DFT results

[MACE-MPA-0 (machine-learned potential)] Nb2Cu3Al (P63/mmc): formation energy per atom = -0.13 eV atom⁻¹